| Formula | Symmetry | System | Method | Remark | Result |
|---|---|---|---|---|---|
| InGaS3 | C2/m, #12 | - | GGA-PBE | doubtful: the gap is so narrow that the bands may be inverted | hole effective mass (harmonic mean over directions) 0.183 mₑ |
| cubic BaF2 | Fm-3m, #225 | - | revPBE | doubtful | hole effective mass (harmonic mean over directions) 4.369 mₑ |
| Hf3TiO8 | Immm, #71 | ε_biax = +0.75% in the (001) plane | GGA-PBEsol | - | hole effective mass (harmonic mean over directions) 1.975 mₑ; avg. in-plane stress (+ = tension) 4.420 GPa |
| Zn4PTe2Br | Pmm2, #25 | - | GGA-PBE | - | hole effective mass (harmonic mean over directions) 0.354 mₑ |